Calculated properties

Q: What does r2SCAN+rVV10//rev-vdW-DF2 give for the reaction Ru(CH2CHCHCH2)(PhEt)(g) → Ru(s) + cyclo[C(CHCH2)CHCHCHCHCH](g) + 2 C2H4(g) (PhEt: ethylbenzene) (remark: this method missed its lab check, putting depositions too far uphill)?
A: The electronic energy change of the reaction, ΔE is 0.75 eV, the free energy change of the reaction at 200 °C, 1 bar of each gas is -1.07 eV, the free energy change of the reaction at 300 °C, 1 bar of each gas is -1.42 eV and the free energy change of the reaction at 400 °C, 1 bar of each gas is -1.76 eV.

Task: estimate the r2SCAN+rVV10//rev-vdW-DF2 result for the reaction of gaseous HfBr$_4$ with 2 Si$_2$H$_6$(g) to give solid HfSi$_2$, 2 SiBr$_2$(g) and 6 H$_2$(g) (remark: this method missed its lab check, putting depositions too far uphill).
Answer: electronic energy change of the reaction, ΔE 3.60 eV, free energy change of the reaction at 200 °C, 1 bar of each gas 0.64 eV, free energy change of the reaction at 300 °C, 1 bar of each gas 0.09 eV and free energy change of the reaction at 400 °C, 1 bar of each gas -0.47 eV

Task: estimate the r2SCAN+rVV10//rev-vdW-DF2 result for the reaction 1/2 [Cu(iPr-amd)]2(g) + 1/4 O2(g) → Cu(s) + CH3CH(CH3)NC(CH3)NC(CH3)CH3(g) + 1/2 H2O(g) (iPr-amd: N,N'-diisopropylacetamidinate) (remark: this method missed its lab check, putting depositions too far uphill).
Answer: electronic energy change of the reaction, ΔE -0.72 eV, free energy change of the reaction at 200 °C, 1 bar of each gas -1.54 eV, free energy change of the reaction at 300 °C, 1 bar of each gas -1.69 eV and free energy change of the reaction at 400 °C, 1 bar of each gas -1.85 eV

Task: estimate the r2SCAN+rVV10//rev-vdW-DF2 result for the reaction WOCl4(g) + 3/2 chd(g) → W(s) + 4/3 C6H6(g) + CO(g) + 4 HCl(g) (chd: 1,3-cyclohexadiene) (remark: this method missed its lab check, putting depositions too far uphill).
Answer: electronic energy change of the reaction, ΔE 2.88 eV, free energy change of the reaction at 200 °C, 1 bar of each gas -0.04 eV, free energy change of the reaction at 300 °C, 1 bar of each gas -0.56 eV and free energy change of the reaction at 400 °C, 1 bar of each gas -1.08 eV

Task: estimate the RPBE//rev-vdW-DF2 result for the reaction Rh(EtCp)(CO)2(g) + 0.4565 (CH3)3CNH2(g) → Rh(s) + 1.196 cyclo[C(CHCH3)CHCHCHCH](g) + 2 HCHO(g) + 0.4565 HCN(g) (remark: this method missed its lab check, putting depositions too far uphill).
Answer: electronic energy change of the reaction, ΔE 3.41 eV, free energy change of the reaction at 200 °C, 1 bar of each gas 1.51 eV, free energy change of the reaction at 300 °C, 1 bar of each gas 1.18 eV and free energy change of the reaction at 400 °C, 1 bar of each gas 0.84 eV

Q: What does r2SCAN+rVV10//rev-vdW-DF2 give for the reaction TiI4(g) + 5 SiH4(g) → TiSi2(s) + 3 SiH3I(g) + 11/2 H2(g) + 1/2 I2(g) (remark: this method missed its lab check, putting depositions too far uphill)?
A: The electronic energy change of the reaction, ΔE is 0.70 eV, the free energy change of the reaction at 200 °C, 1 bar of each gas is -1.00 eV, the free energy change of the reaction at 300 °C, 1 bar of each gas is -1.32 eV and the free energy change of the reaction at 400 °C, 1 bar of each gas is -1.65 eV.

Task: estimate the RPBE//rev-vdW-DF2 result for the reaction Ni(Me-amd)2(g) + H2(g) → Ni(s) + 4 HCN(g) + 4 CH4(g) (Me-amd: N,N'-dimethylacetamidinate) (remark: this method missed its lab check, putting depositions too far uphill).
Answer: electronic energy change of the reaction, ΔE 0.71 eV, free energy change of the reaction at 200 °C, 1 bar of each gas -3.98 eV, free energy change of the reaction at 300 °C, 1 bar of each gas -4.87 eV and free energy change of the reaction at 400 °C, 1 bar of each gas -5.74 eV

Task: estimate the optB88-vdW//rev-vdW-DF2 result for the overall reaction Nb(CH$_3$O)$_5$(g) + 2SiCl$_4$(g) + (3/2)H$_2$(g) = NbSi$_2$(s) + 5HCHO(g) + 8HCl(g) (remark: this method missed its lab check, putting depositions too far uphill).
Answer: electronic energy change of the reaction, ΔE 14.19 eV, free energy change of the reaction at 200 °C, 1 bar of each gas 7.43 eV, free energy change of the reaction at 300 °C, 1 bar of each gas 6.23 eV and free energy change of the reaction at 400 °C, 1 bar of each gas 5.03 eV

Q: What does RPBE//rev-vdW-DF2 give for the reaction MoF6(g) + 2 NH3(g) → MoN(s) + 1/2 N2(g) + 6 HF(g) (remark: this method missed its lab check, putting depositions too far uphill)?
A: The electronic energy change of the reaction, ΔE is 2.30 eV, the free energy change of the reaction at 200 °C, 1 bar of each gas is -0.17 eV, the free energy change of the reaction at 300 °C, 1 bar of each gas is -0.64 eV and the free energy change of the reaction at 400 °C, 1 bar of each gas is -1.11 eV.

Task: estimate the rev-vdW-DF2 result for the reaction Ir(acac)(CO)2(g) + B2H6(g) → Ir(s) + 3/2 C2H4(g) + 4 CO(g) + 1/2 H2(g) + 2 BH3(g) (acac: acetylacetonate) (remark: this method missed its lab check, putting depositions too far uphill).
Answer: electronic energy change of the reaction, ΔE 6.84 eV, free energy change of the reaction at 200 °C, 1 bar of each gas 1.87 eV, free energy change of the reaction at 300 °C, 1 bar of each gas 0.97 eV and free energy change of the reaction at 400 °C, 1 bar of each gas 0.08 eV

Q: What does optB88-vdW//rev-vdW-DF2 give for TiSi(s) formation via TiCl$_4$(g) + 3 SiH$_3$N(CH$_3$)$_2$(g) → TiSi(s) + 3 CH$_3$NCH$_2$(g) + 2 SiCl$_2$(g) + 6 H$_2$(g) (remark: this method missed its lab check, putting depositions too far uphill)?
A: The electronic energy change of the reaction, ΔE is 7.39 eV, the free energy change of the reaction at 200 °C, 1 bar of each gas is 2.30 eV, the free energy change of the reaction at 300 °C, 1 bar of each gas is 1.40 eV and the free energy change of the reaction at 400 °C, 1 bar of each gas is 0.50 eV.

Q: What does r2SCAN+rVV10//rev-vdW-DF2 give for the reaction CoCp2(g) + 2 SiH2I2(g) → CoSi2(s) + 2/3 CpH(g) + 10/3 C2H2(g) + 5/3 H2(g) + 2 I2(g) (remark: this method missed its lab check, putting depositions too far uphill)?
A: The electronic energy change of the reaction, ΔE is 8.45 eV, the free energy change of the reaction at 200 °C, 1 bar of each gas is 5.07 eV, the free energy change of the reaction at 300 °C, 1 bar of each gas is 4.44 eV and the free energy change of the reaction at 400 °C, 1 bar of each gas is 3.80 eV.

Task: estimate the optB88-vdW//rev-vdW-DF2 result for the reaction Ni(iPr-amd)2(g) + 2 SiH3N(CH3)2(g) → NiSi2(s) + 7 C2H4(g) + 6 HCN(g) + 9 H2(g) (iPr-amd: N,N'-diisopropylacetamidinate) (remark: this method missed its lab check, putting depositions too far uphill).
Answer: electronic energy change of the reaction, ΔE 15.84 eV, free energy change of the reaction at 200 °C, 1 bar of each gas 0.26 eV, free energy change of the reaction at 300 °C, 1 bar of each gas -2.47 eV and free energy change of the reaction at 400 °C, 1 bar of each gas -5.20 eV

Task: estimate the r2SCAN+rVV10//rev-vdW-DF2 result for the reaction 3/2 [RhCl(CO)2]2(g) + 8 SiH2I2(g) → Rh3Si4(s) + 4 SiI4(g) + 6 CO(g) + 13/2 H2(g) + 3 HCl(g) (remark: this method missed its lab check, putting depositions too far uphill).
Answer: electronic energy change of the reaction, ΔE -0.24 eV, free energy change of the reaction at 200 °C, 1 bar of each gas -6.02 eV, free energy change of the reaction at 300 °C, 1 bar of each gas -7.10 eV and free energy change of the reaction at 400 °C, 1 bar of each gas -8.18 eV

Task: estimate the r2SCAN+rVV10//rev-vdW-DF2 result for the reaction 3 MoO2Br2(g) + 4 SiH4(g) → Mo(s) + 2 MoOBr3(g) + 4 SiO(g) + 8 H2(g) (remark: this method missed its lab check, putting depositions too far uphill).
Answer: electronic energy change of the reaction, ΔE 6.88 eV, free energy change of the reaction at 200 °C, 1 bar of each gas 2.10 eV, free energy change of the reaction at 300 °C, 1 bar of each gas 1.18 eV and free energy change of the reaction at 400 °C, 1 bar of each gas 0.25 eV

Q: What does optB88-vdW//rev-vdW-DF2 give for the reaction HfCpCl3(g) + SiHCl3(g) + 5 H2(g) → HfSi(s) + 5/2 C2H4(g) + 6 HCl(g) (remark: this method missed its lab check, putting depositions too far uphill)?
A: The electronic energy change of the reaction, ΔE is 6.46 eV, the free energy change of the reaction at 200 °C, 1 bar of each gas is 5.42 eV, the free energy change of the reaction at 300 °C, 1 bar of each gas is 5.13 eV and the free energy change of the reaction at 400 °C, 1 bar of each gas is 4.86 eV.